Simulation summary

## LuAcS3 (Pnma, #62)
GGA-PBEsol results
computed smallest direct gap: 2.32 eV

## K4BeP2 (R-3m)
r²SCAN results
ε_inf: 3.98

## TiTa2C2 (R-3m)
r²SCAN results
magnetic moment: 0.00 μB/atom

## CdTaVO6 (Cm, #8)
r2SCAN+rVV10 results
theoretical density: 6.55 g/cm^3
energy relative to competing phases: 33 meV/atom
cohesive energy: 6.05 eV atom⁻¹

## Sr2CdN2 (I4/mmm, #139)
r2SCAN+rVV10 results
magnetic moment: 0.00 μB/atom

## KMgN (P4/nmm)
HSE results
magnetic moment: 0.00 μB/atom

## LuAu4 (I4/m)
r²SCAN results
magnetic moment: 0.00 μB/atom

## Y2Br2Cl (C2/m, #12)
HSE06+D3 results
computed E_gap: 1.25 eV

## Ba2Ru2B2H (P-4m2, #115)
GGA-PBEsol results
theoretical density: 5.75 g/cm^3
DOS(EF): 0.62 per eV per atom

## Ba2PbTeO6 (R-3, #148)
HSE results
computed smallest direct gap: 4.15 eV
theoretical density: 7.24 g/cm^3
energy relative to competing phases: -13 meV/atom

## Na2SiS3 (Cmc21, #36)
HSE results
computed smallest direct gap: 4.29 eV

## LaSnI5 (Cmcm, #63)
r2SCAN+rVV10 results
remark: or more
effective electron mass mn* in the direction of largest mass: 50 m0